According to DFT (LDA), Nb2GaCo3 (P63/mmc) has a density of states within about 0.4 eV of the Fermi level of 1.282 states/eV per atom.

According to r2SCAN+rVV10, Sn4SSe3 (Pm, #6) has an electron effective mass of 0.24 m_e.